Simulation summary

compound; space group; method; plasma frequency ωp [eV]; Fermi velocity vF (rms) [×10⁵ m/s]; electrical resistivity times electron MFP [×10⁻¹⁶ Ω m²]; current spin polarization [%]
NbMnFe4; F-43m; DFT (r2SCAN); 3.04; 3.24; 19.5; 23